Computed values

We ran r2SCAN+rVV10 on the reaction PH2C(CH3)3(g) → PHC(CH3)3* + H* (dissociative adsorption) at neighbouring atoms of two dimers in one row (bare Si and bare Si) on otherwise H-covered Si(001)-2×1 (2.36 nm² cell) (remark: not checked against measurements) and found that its pre-reaction adsorption energy, negative when bound is -1.53 eV and its energy of reaction, from isolated reactants to product is -2.69 eV.

We ran HSE06-D3(BJ)//r2SCAN+rVV10 with a CCSD(T) cluster correction on the etch step (*O)2Si(OH)2 + H2O(g) → (*O)Si(OH)3 + *OH (H2O breaking the Si-O back bond, with a neighbouring group of the surface as the proton's relay; once the site has reacted with 1 H2O) on OH-functionalized amorphous SiO₂ at 4.1 OH/nm² (reacting Si initially has O nearest neighbors at 1.61, 1.63, 1.63 and 1.63 Å and loses its bond to the one at 1.63 Å, 1.45 nm² cell) (remark: not checked against measurements; one patch of a glass that a learned potential made; one site of one small amorphous model; the surface is metastable, as it has a lower form) and found that its initial-state adsorption energy E_ad (negative for binding) is -0.67 eV and its ΔE_rxn from isolated reactants to product is -0.21 eV.